First-principles data

According to r²SCAN, InCsSe2 in C2/c has a formation energy of -1.12 eV per atom.
According to SevenNet-0+D3(BJ) (machine-learned potential), Al2InSc2N5 in R3m has a formation energy of -1.28 eV per atom.
According to SevenNet-l3i5 (machine-learned potential), ZrHf2Ba3O9 in Cmmm has a formation energy of -3.33 eV per atom.
At the TPSS level, WIr3O8 in R-3 (remark: doubtful: it includes the strain energy of another functional's geometry) shows a formation energy of -1.01 eV per atom.